Computed values

Crystal  Space group  System  Functional  Remark  Result  measured
NiPdSrZn  R3m, #160  (11-20) slab, 8.5 Å film  PBEsol  -  calculated bandgap energy 0.00 eV  -
AuO$_{2}$Y  R-3m, #166  (11-20) slab, 12.4 Å film  r2SCAN  -  surface energy γ 1.06 J/m2  -
Ba$_{2}$Li$_{2}$S$_{5}$Th  C2/m, #12  (010) slab, 8.4 Å film  PBEsol  -  IP 4.69 eV  -
Fe2Co5Ni  I4/mmm  neutral Ni-on-Co antisite (next to 8 Co and 4 Fe), 32-atom cell, from the pure elements  PBEsol  -  formation energy -0.17 eV  -
HfSiGe5C7  Cm  -  PBEsol  -  mean atomic volume 12.2 Å³ per atom  -
CoTe  P4/nmm  sheet, 3 layers  LDA  -  DOS within ~0.2 eV of E$_{F}$ 0.985 states/eV per atom  -
Hf2Ni2Si3  P21/m  -  r2SCAN  -  DOS within ~0.4 eV of E$_{F}$ 0.387 states/eV per atom  -
Ga$_{3}$InP$_{3}$Sb  P3m1, #156  (11-20) slab, 10.1 Å film  HISS+SOC  -  calculated minimum direct band gap 1.758 eV  -
AgAlO$_{8}$Se$_{2}$  C2/m, #12  substitutional zinc on the aluminum site, 1 in 4  SevenNet-0+D3(BJ) (machine-learned potential)  -  substitution energy 4.76 eV  -
S$_{3}$TeTl$_{2}$  Pnma, #62  substitutional zinc on the thallium site, 1 in 8  PBEsol  -  a-axis lattice constant 7.822 Å; b-axis lattice constant 13.34 Å; cell parameter along the c axis 6.044 Å; average bond length at the dopant site (6 nearest neighbors) 2.768 Å; ΔV$_{atom}$/V$_{atom}$ 1.105 %  -
TiNb5W2Co4  I4/mmm  -  HSE06  -  DOS within ~0.4 eV of E$_{F}$ 0.480 states/eV per atom; spin polarisation of the electronic states near the Fermi level 38.08 %; largest local magnetic moment (spin contribution) 1.872 μB  -
Ge$_{4}$NiPd$_{2}$  R-3m, #166  (11-20) slab, 7.7 Å film  r2SCAN  -  DOS within ~0.2 eV of E$_{F}$ 0.402 states/eV per atom  -
Co$_{2}$PdPt  P4/nmm, #129  -  SevenNet-l3i5 (machine-learned potential)  -  mean atomic volume 13.4 Å³ per atom  -
GeSi$_{2}$Sn$_{3}$  I-4m2, #119  neutral tin self-interstitial, 30-atom cell, from the pure elements  HSE06  doubtful: it includes the strain energy of another functional's geometry  formation energy 3.37 eV  -
Cd$_{6}$SeTe$_{5}$  P1, #1  neutral tellurium vacancy (site 4 of 5), 24-atom cell, from the pure elements  mBEEF  doubtful: it includes the strain energy of another functional's geometry  formation energy 2.53 eV  -
calcium orthostannate (Ca$_{2}$SnO$_{4}$)  Pbam, #55  substitutional iridium on the tin site, 1 in 4  r2SCANh  doubtful  calculated largest energy gap near the Fermi level 1.442 eV  undoped Ca2SnO4 (Pbam): band gap 5.05 eV
CdSn2O2Br2  C2/m  sheet, 2 layers  r2SCAN+rVV10  -  CBM depth below vacuum 3.55 eV  -
D022 Pd$_{3}$Ta  I4/mmm, #139  substitutional indium on the palladium site (site 1 of 2), 1 in 27  MACE-MPA-0 (machine-learned potential)  -  substitution energy 0.88 eV  -
hafnium triiodide (HfI$_{3}$)  P-31m, #162  neutral iodine self-interstitial, 24-atom cell, I-rich  rVV10  -  formation energy 0.79 eV  -
BaLaTe$_{2}$  R-3m, #166  (11-20) slab, 11.6 Å film  r2SCAN+rVV10  doubtful  DOS within ~0.2 eV of E$_{F}$ 0.559 states/eV per atom  -
Al2SiS  I-42d  (110) surface, 15.7 Å film  HSE06  -  IP 5.50 eV  -
AlAsB$_{2}$P$_{2}$  C2, #5  -  PBEsol  -  E$_{f}$ -0.19 eV/atom  -
Sr2Pt3AuSi4  P-4m2  Hg substituting for Au, 1 in 4  r2SCAN+rVV10  -  DOS within ~0.4 eV of E$_{F}$ 0.387 states/eV per atom  -
NiPd$_{3}$Se$_{8}$  C2/m, #12  2D form, 2 layers  LDA  -  DOS within ~0.2 eV of E$_{F}$ 0.436 states/eV per atom  -